First-principles data

otherwise clean Si0.5Ge0.5(001)-2×1, strained to the lattice of Si (−2.0%), reaction Ge2H5* → GeH2* + GeH3* (decomposition of an adsorbed fragment; the group's GeH3 moves to a surface Si atom that is three or more bonds from its site, and its Ge atom bonds to a surface Ge atom that is two bonds from its site) at the two atoms of one dimer (Si-Ge2H5 and Si-H), 2.36 nm² cell by rev-vdW-DF2//r2SCAN+rVV10 (remark: not checked against measurements; a bare dimer is flat rather than buckled in some state; a state with two lone dangling bonds may have a lower, spin-polarized form; its electronic state is in doubt; one random arrangement of the alloy; other bonds change too; the surface rearranged as it relaxed) -> reaction energy (negative = exothermic) 0.39 eV